First-principles data

DFT (r2SCAN) gives Pb2HfZrO6 (#1) (at 3 gigapascals) (remark: without LO-TO splitting) a highest-frequency Γ mode without LO–TO splitting of 799 cm-1.
DFT (r2SCAN) gives MoNiAl2 (#225) (+3% isotropic strain within the (001) plane) (remark: without LO-TO splitting) a highest-frequency Γ mode without LO–TO splitting of 323 cm-1.